- clean W(110), reaction WCl5 → WCl4* + Cl* at a full inhibitor layer of aniline (bound by aniline → C6H6N* + ½ H2; 2.0 per nm²), less one molecule per cell,, 1.48 nm² periodic slab model: r2SCAN+rVV10 shorter of the two reacting W-Cl distances at the TS 2.49 Å, longer reacting W-Cl distance at the transition state 2.93 Å, reacting W–W distance in the transition state 2.66 Å